{"formula": "VSn", "sg": "P6/mmm", "case": "(10-11) surface, 7.6 Å film", "xc": "r²SCAN+SOC", "remark": "doubtful: the average over energy may be far from the value at the Fermi level itself, and can even change the other way", "near-Fermi-level density of states (DOS, window half-width ≈ 0.2 eV) [states/eV per atom]": 0.819}
{"formula": "cubic Ti6Sn2O(111) surface", "sg": "Fm-3m", "case": "9.5 Å thick layer", "xc": "r²SCAN+D3(BJ)", "near-Fermi-level density of states (DOS, window half-width ≈ 0.2 eV) [states/eV per atom]": 1.270}